Compound & Space group & Case & Method & Mean density of states in a window of roughly ±0.4 eV centred on E$_{F}$ [states/eV per atom] \\
\hline
Nb8AsP7 & Amm2 & - & optPBE-vdW & 0.302 \\
Ta3Nb4 & I4/mmm & Zr substituting for Ta (site 1 of 2), 1 in 15 & r2SCAN+SOC & 1.362 \\
WRu$_{2}$Zn & Fm-3m & neutral W monovacancy, 32-atom supercell & PBEsol & 0.543 \\
Cu2GeSe3 & P31m & Al substituting for Ge, 1 in 6 & r²SCAN & 0.371 \\